Within HSE, Mo2W2Ta3 (001) (space group P-1) (11.9 Å film) is found to have a theoretical energy band gap of 0.00 eV.
Within r²SCAN, AuAgCl4 (space group C2/c) is found to have a theoretical energy band gap of 1.02 eV.
NbTa2HfC4 (11-20) (space group R3m) (4.8 Å film) was studied in HISS, where its theoretical energy band gap equals 0.00 eV.
SrBa2B2O6 (100) (space group C2/m) (8.5 Å film) was studied in HSE, where its theoretical energy band gap equals 4.08 eV.